First-principles data

According to EAM (force field), the (101) surface of AgCu9 [P4/mmm] (10.2 Å film) has a surface energy γ of 1.35 J/m². According to r2SCAN+D3(BJ)-ATM, KCaClBr2 [Cmcm] has an orientationally averaged effective hole mass (harmonic average) of 1.415 mₑ. At the PET-OMat-S (machine-learned potential) level, a neutral Sn vacancy (site 1 of 5) in Si7Ge2Sn5 [P1] (42-atom cell, from the pure elements) shows a ΔEf of 1.49 eV. At the HISS level, trigonal Mg3Pb3P2TeO14 [#150] shows a theoretical largest energy gap near the Fermi level of 5.362 eV and a theoretical E_gap (HOMO-LUMO) of 5.362 eV. In the lab, it shows a band gap of 4.96 eV (trigonal).